Simulation summary

1. bixbyite In₂O₃ [Ia-3, #206], Y at the In position, on the 24d site with 6 O neighbours at a mean 2.19 Å: DD-RSH-CAM closest yttrium–oxygen distance, charge state 0 2.20 Å, displacement of Y from the lattice site in charge state 0 0.02 Å